HSE06 on r²SCAN geometries predicts that an In atom (neighbours O at 2.02, 2.02, 2.10 and 2.21 Å; H at 2.12 Å; nearest metal Zn at 2.93 Å; 2.12 Å from the defect) at an O vacancy holding two H (charge +1; as two H on metals; the missing O was bonded to 2 In, 1 Ga and 1 Zn; nearest metals In at 2.1 Å, Zn at 2.2 Å, Ga at 2.3 Å, In at 2.7 Å and Zn at 3.1 Å) in a-InGaZnO<sub>4</sub> (remark: a learned potential made the glass; the structure isn't a minimum in HSE06; this method's Ga and In couplings were 30 to 70% too small in two measured radicals; the isotropic part lacks core polarization; this form is never the stable one in HSE06) has an A<sub>iso</sub>(¹¹⁵In) of -171 MHz, a smallest-magnitude principal value of the ¹¹⁵In hyperfine tensor of -155 MHz, an intermediate-magnitude principal value of the ¹¹⁵In hyperfine tensor of -178 MHz and a largest-magnitude eigenvalue of the In-115 hyperfine matrix of -180 MHz.